{"compound": "ZnHgSeTe", "space_group": "P3m1", "method": "PBE", "remark": "doubtful", "elastic stiffness constant C44 [GPa]": 14.27, "Voigt-Reuss-Hill Poisson ratio ν_VRH": 0.342, "longitudinal sound velocity v_l (polycrystalline) [km/s]": 3.034, "transverse sound velocity v_t of the polycrystalline aggregate [km/s]": 1.488, "θ_D from elastic constants [K]": 160.0}
{"compound": "Mg", "space_group": "Fm-3m", "experiment": "Mg (P63/mmc): Poisson's ratio = 0.291, transverse speed of sound = 3.08 km/s, Debye temperature = 406 K; Mg (phase not stated): longitudinal speed of sound = 5.77 km/s (polycrystal, drawn and annealed)", "method": "PBEsol", "elastic stiffness constant C44 [GPa]": 25.07, "Voigt-Reuss-Hill Poisson ratio ν_VRH": 0.316, "longitudinal sound velocity v_l (polycrystalline) [km/s]": 5.672, "transverse sound velocity v_t of the polycrystalline aggregate [km/s]": 2.940, "θ_D from elastic constants [K]": 346.4}
{"compound": "Sr2BiFeO6", "space_group": "Fm-3m", "method": "r2SCAN", "remark": "not the ground state", "elastic stiffness constant C44 [GPa]": 78.10, "maximum spin magnetic moment on a single atom [μ_B]": 3.850, "Voigt-Reuss-Hill Poisson ratio ν_VRH": 0.276, "longitudinal sound velocity v_l (polycrystalline) [km/s]": 6.154, "transverse sound velocity v_t of the polycrystalline aggregate [km/s]": 3.424, "θ_D from elastic constants [K]": 478.7}
{"compound": "Ti2Ge2SeS", "space_group": "P4mm", "method": "PET-OMAD-S (machine-learned potential)", "elastic stiffness constant C44 [GPa]": 63.57}